First-principles data

When the reaction AlCpI2* → AlCpI* + I* on Al/Ir-terminated IrAl(110) is calculated with rev-vdW-DF2 (remark: this method missed its lab check; no saddle was found on the path), the energy barrier of the proposed pathway from the adsorbed reactant is 0.25 eV and the maximum energy along the proposed reaction path, relative to the gas-phase reactant is -3.40 eV.
We ran rev-vdW-DF2 on ligand dissociation (Ti(CH₃C(CH₂)CH₃)Br₃* → TiBr₃* + CH₃C(CH₂)CH₃*) on the Al termination of γ-TiAl(110) (remark: this method missed its lab check; the barrier may be far too high, as the path may not begin at the reactant's lowest pose; no saddle, as the path falls straight to the products) and found that its energy barrier of the proposed pathway from the adsorbed reactant is 0.29 eV.
When the reaction CO₂* → CO* + O* on Mo(110) precovered with 7.1 CO per nm² (simulation cell of 1.12 nm² in the surface plane) is calculated with rev-vdW-DF2 (remark: this method missed its lab check on clean surfaces' barriers; no saddle, as the path falls straight to the products), the energy barrier of the proposed pathway from the adsorbed reactant is 0.14 eV and the maximum energy along the proposed path relative to the separately adsorbed products is 1.59 eV.
We ran rev-vdW-DF2 on the reaction Ru(cyclo[C(CH2CH3)CCHCHCH])* → Ru* + cyclo[C(CH2CH3)CCHCHCH]* on Ru(10-15) (remark: this method missed its lab check; no saddle, and the path may rise further) and found that its energy barrier of the proposed pathway from the adsorbed reactant is 0.75 eV.
When the reaction Al(C2H5)3* → Al(C2H5)2* + C2H5* on Al-terminated θ-CuAl2(001) precovered with 15.7 Al per nm² (1.46 nm² cell) is calculated with rev-vdW-DF2 (remark: this method missed its lab check on clean surfaces' barriers; the surface itself rearranges; no saddle, as the path falls straight to the products), the energy barrier of the proposed pathway from the adsorbed reactant is 0.05 eV and the maximum energy along the proposed reaction path, relative to the gas-phase reactant is -1.11 eV.
When the bond-breaking step BH₃* → BH₂* + H* on fluorine-precovered iridium (111), 7.8 F nm⁻² (simulation cell of 1.03 nm² in the surface plane) is calculated with optB88-vdW//rev-vdW-DF2 (remark: the same calculation in rev-vdW-DF2 missed its lab check on clean surfaces' barriers; no saddle was found on the path), the energy barrier of the proposed pathway from the adsorbed reactant is 0.34 eV and the maximum energy along the proposed path relative to the separately adsorbed products is 0.17 eV.
When the reaction SiH₂(a) → SiH(a) + H(a) on IrSi(011), Si termination, b < a < c axis convention is calculated with optB88-vdW//rev-vdW-DF2 (remark: the same calculation in rev-vdW-DF2 missed its lab check; no saddle, as the path falls straight to the products), the energy barrier of the proposed pathway from the adsorbed reactant is 0.55 eV.
We ran rev-vdW-DF2 on the reaction SiF2* → SiF* + F* on Ni/Si-terminated NiSi(111) (remark: this method missed its lab check; the surface itself rearranges; no saddle, as the path falls straight to the products) and found that its energy barrier of the proposed pathway from the adsorbed reactant is 0.39 eV and its maximum energy along the proposed reaction path, relative to the gas-phase reactant is -1.71 eV.
We ran r2SCAN+rVV10//rev-vdW-DF2 on the reaction Si3H8* → SiH3SiH2SiH2* + H* on Si-terminated MnP-type RhSi(011) (axes b < a < c) (remark: the same calculation in rev-vdW-DF2 missed its lab check; it probably has a faster way to split; no saddle, as the path falls straight to the products) and found that its energy barrier of the proposed pathway from the adsorbed reactant is 0.17 eV and its maximum energy along the proposed reaction path, relative to the gas-phase reactant is -1.17 eV.
We ran optB88-vdW//rev-vdW-DF2 on the reaction AlHCl2* → AlHCl* + Cl* on Al/Ni-terminated NiAl(110) (remark: the same calculation in rev-vdW-DF2 missed its lab check; no saddle was found on the path) and found that its energy barrier of the proposed pathway from the adsorbed reactant is 0.51 eV and its maximum energy along the proposed reaction path, relative to the gas-phase reactant is -1.34 eV.
When metal–ligand bond cleavage on Rh(211) (Rh(cyclo[C(CH₂)CHCHCHCH])(chd)* → Rh(chd)* + cyclo[C(CH₂)CHCHCHCH]*) (chd: 1,3-cyclohexadiene) is calculated with r2SCAN+rVV10//rev-vdW-DF2 (remark: the same calculation in rev-vdW-DF2 missed its lab check; a bond is so stretched that an adsorbate may be little more than its pieces; no saddle, as the path falls straight to the products; the slab's lower magnetic state isn't used), the energy barrier of the proposed pathway from the adsorbed reactant is 0.17 eV.
We ran RPBE//rev-vdW-DF2 on decomposition of surface-bound RuH₂(PF₃) to RuH₂* and PF₃* on Ru/Si-terminated CsCl-type RuSi (110) (remark: no saddle was found on the path) and found that its energy barrier of the proposed pathway from the adsorbed reactant is 0.78 eV.
We ran rev-vdW-DF2 on the reaction SiH2N(C(CH3)(NCH3))(CH3)* → SiHN(C(CH3)(NCH3))(CH3)* + H* on Sc/Si-terminated ScSi(010) (axes c < a < b) (remark: this method missed its lab check; the program warned about an electronic state; no saddle, as the path falls straight to the products) and found that its energy barrier of the proposed pathway from the adsorbed reactant is 0.44 eV.
When bond scission in adsorbed SiClI₂ yielding SiI₂* + Cl* on the Si/Ti-terminated (131) plane of the C54 polymorph of TiSi₂ (Miller indices for a < b < c) is calculated with r2SCAN+rVV10//rev-vdW-DF2 (remark: the same calculation in rev-vdW-DF2 missed its lab check; no saddle, and the path may rise further), the energy barrier of the proposed pathway from the adsorbed reactant is 0.08 eV.
When the reaction Al(CH3)2(Cp)* → Al(CH3)(Cp)* + CH3* on Al/Co-terminated CoAl(110) is calculated with RPBE//rev-vdW-DF2 (remark: no saddle, as the path falls straight to the products; the reactant is unbound in this method, so this means little; the top lies below the separated reactants or products), the energy barrier of the proposed pathway from the adsorbed reactant is -0.32 eV.
We ran r2SCAN+rVV10//rev-vdW-DF2 on the dissociation of adsorbed Al(CH₃)Br₂ into adsorbed AlBr₂ and CH₃ on the Al-terminated Al₃Ta(110) surface (remark: the same calculation in rev-vdW-DF2 missed its lab check; no saddle, and the path may rise further; the top lies below the separated reactants or products) and found that its energy barrier of the proposed pathway from the adsorbed reactant is 0.48 eV and its maximum energy along the proposed reaction path, relative to the gas-phase reactant is -1.73 eV.
We ran RPBE//rev-vdW-DF2 on loss of one F atom from adsorbed WOF₃ to the surface, forming WOF₂* and F*, on Si-terminated WSi₂(112) in the tetragonal phase (remark: no saddle, as the path falls straight to the products; the top lies below the separated reactants or products) and found that its energy barrier of the proposed pathway from the adsorbed reactant is -0.11 eV.
We ran r2SCAN+rVV10//rev-vdW-DF2 on SiClN(CH₃)₂_ads → SiN(CH₃)₂_ads + Cl_ads on silicon-terminated CoSi₂(111) (remark: the same calculation in rev-vdW-DF2 missed its lab check; no saddle was found on the path) and found that its energy barrier of the proposed pathway from the adsorbed reactant is 0.72 eV.
We ran RPBE//rev-vdW-DF2 on the reaction SiI3* → SiI2* + I* on Si-terminated NiSi2(111) (remark: an earlier saddle may be higher; no saddle was found on the path; a reactant or product has no intact minimum) and found that its energy barrier of the proposed pathway from the adsorbed reactant is 0.32 eV.
We ran RPBE//rev-vdW-DF2 on the reaction Mo((CH3)3CNH)N* → MoN* + (CH3)3CNH* on Mo/N-terminated β-Mo2N(001) (remark: no saddle, as the path falls straight to the products) and found that its energy barrier of the proposed pathway from the adsorbed reactant is 1.24 eV.
We ran rev-vdW-DF2 on the reaction Si3H8* → SiH3SiH2SiH2* + H* on Co/Si-terminated CoSi(100) (remark: this method missed its lab check; an adsorbate has partly split; it probably has a faster way to split; no saddle was found on the path) and found that its energy barrier of the proposed pathway from the adsorbed reactant is 0.22 eV.
We ran r2SCAN+rVV10//rev-vdW-DF2 on the reaction AlH3(N(CH3)3)* → AlH3* + N(CH3)3* on Co(0001) (remark: the same calculation in rev-vdW-DF2 missed its lab check; it probably has a faster way to split; no saddle, and the path may rise further) and found that its energy barrier of the proposed pathway from the adsorbed reactant is 1.75 eV and its maximum energy along the proposed reaction path, relative to the gas-phase reactant is -1.30 eV.
We ran RPBE//rev-vdW-DF2 on SiBrI₃_ads → SiI₃_ads + Br_ads on silicon-terminated Mo₃Si(110) (remark: it probably has a faster way to split; no saddle was found on the path) and found that its energy barrier of the proposed pathway from the adsorbed reactant is 0.22 eV and its maximum energy along the proposed reaction path, relative to the gas-phase reactant is -0.65 eV.
When the reaction CH3CHCH2* → CH2CHCH2* + H* on Si-terminated PtSi(011) (axes b < a < c) is calculated with optB88-vdW//rev-vdW-DF2 (remark: the same calculation in rev-vdW-DF2 missed its lab check; no saddle, as the path falls straight to the products), the energy barrier of the proposed pathway from the adsorbed reactant is 1.12 eV and the maximum energy along the proposed reaction path, relative to the gas-phase reactant is -0.59 eV.